Calculated properties

Zn8Te7S in P3m1 by HSE06 (remark: doubtful: it includes the strain energy of another functional's geometry) → mixing energy relative to ZnS and ZnTe in the P63mc structure 22.62 meV/atom